DFT results

With r2SCAN+U, we obtain for Ga2AlVO6 (space group C2/c) a formation energy from the elements of -2.57 eV/atom.
With r2SCAN+rVV10, we obtain for monoclinic Mo1 O8 P2 (space group C2/m) a formation energy from the elements of -2.21 eV/atom.
With r2SCAN+rVV10, we obtain for rhombohedral Rb1 Se2 Tb1 (space group R-3m) a formation energy from the elements of -2.04 eV/atom.
With r²SCAN, we obtain for trigonal Ca1 Cr1 O6 Te1 (space group P-31c) a formation energy from the elements of -2.05 eV/atom.
Calculations on Ga2V3O8 (space group C2/c) with r2SCAN+U yield a formation energy from the elements of -2.36 eV/atom.
With r2SCAN+rVV10, we obtain for orthorhombic Bi3 S6 Si1 (space group Cmc2_1) a formation energy from the elements of -0.43 eV/atom.
When YP (Fm-3m) is measured, the formation enthalpy is -73.7 kcal/mol (NaCl type). With r²SCAN, we obtain for rock-salt yttrium monophosphide a formation energy from the elements of -1.87 eV/atom.
With r²SCAN, we obtain for Ba2YBiO6 (space group Pn-3) a formation energy from the elements of -2.67 eV/atom.
Calculations on tetragonal Cu4 La1 P3 (space group P4/nmm) with r²SCAN yield a formation energy from the elements of -0.56 eV/atom.
With r²SCAN, we obtain for monoclinic gadolinium pyrosilicate (space group C2/m) a formation energy from the elements of -3.44 eV/atom.
With r²SCAN, we obtain for monoclinic Cr2 Se4 V1 (space group C2/m) a formation energy from the elements of -0.92 eV/atom.
Calculations on orthorhombic Al1 As3 Sr3 (space group Cmce) with r2SCAN+rVV10 yield a formation energy from the elements of -1.28 eV/atom.
Calculations on tetragonal Bi2 Br1 O4 Yb1 (space group P4/mmm) with r²SCAN yield a formation energy from the elements of -2.04 eV/atom.
Calculations on orthorhombic Cu1 Ge2 P3 (space group Imm2) with r²SCAN yield a formation energy from the elements of -0.14 eV/atom.
With r2SCAN+rVV10, we obtain for NpTe3 (space group Cmcm) a formation energy from the elements of -0.96 eV/atom.
Calculations on orthorhombic Al1 Bi2 Li1 Rb2 (space group Ibam) with r2SCAN+rVV10 yield a formation energy from the elements of -0.53 eV/atom.